Q: What does HSE06@PBE give for ordered Ge$_{0.5}$Si$_{2.5}$N$_4$ (space group Pm, #6) (under biaxial strain of -0.8% in the (001) plane)?
A: The computed smallest direct gap is 5.843 eV.

Task: estimate the PBE result for InGaScAlO$_6$ (space group Cm, #8) (under biaxial strain of +1.5% in the (001) plane) (remark: doubtful).
Answer: hole mass (harmonic mean over directions) 2.391 m_e

Q: What does PET-MAD-S 1.6+D3(BJ) (machine-learned potential) give for In$_5$GaP$_6$ (space group P$\bar{4}$m2, #115)?
A: The shear modulus (Hill average) is 33.19 GPa, the Young's modulus (Hill average) is 85.78 GPa, the elastic constant C11 is 120.4 GPa, the elastic constant C12 is 30.00 GPa, the elastic constant C13 is 54.92 GPa and the elastic constant C33 is 98.66 GPa.

Task: estimate the rev-vdW-DF2 result for ordered GeS$_{0.25}$Se$_{0.75}$ (space group Pm, #6) (under biaxial strain of +0.5% in the (001) plane).
Answer: volume 23 Å³/atom

Task: estimate the PET-OMat-S (machine-learned potential) result for L10 iron palladium (space group P4/mmm, #123) (1.5 GPa).
Answer: volume 14 Å³/atom

Task: estimate the PET-OMat-S (machine-learned potential) result for MoGeSi (space group I4mm, #107) (under biaxial strain of -0.75% in the (001) plane).
Answer: energy relative to the unstrained cell 2.059 meV/atom and mean in-plane stress, positive in tension -3.073 GPa

Task: estimate the PBE+D3(BJ) result for TaMoS3Se (space group P3m1) (+2% biaxial strain in the (0001) plane).
Answer: volume 19 Å³/atom

Q: What does GLLB-SC give for HfZrTiSiO$_8$ (space group I$\bar{4}$m2, #119)?
A: The computed smallest direct gap is 6.223 eV.

Q: What does SevenNet-0 (machine-learned potential) give for ordered Sn$_{0.625}$Si$_{0.375}$ (space group P1, #1) (-2.4% biaxial strain parallel to (001), zero out-of-plane strain)?
A: The energy relative to the unstrained cell is 10.70 meV/atom and the mean in-plane stress, positive in tension is -2.732 GPa.

Q: What does PBE give for Hf$_2$TiMoSi$_2$ (space group P2$_1$/m, #11) (under biaxial strain of +2.4% in the (010) plane)?
A: The magnetic moment is 0.0 μB/atom.

Q: What does MACE-MPA-0 (machine-learned potential) give for Ca$_2$ZrTaO$_6$ (space group P4/mmm, #123)?
A: The volume is 14 Å³/atom.

Q: What does PBEsol give for defect chalcopyrite HgGa2Te4 (space group I-4)?
A: The computed band gap is 0.7 eV.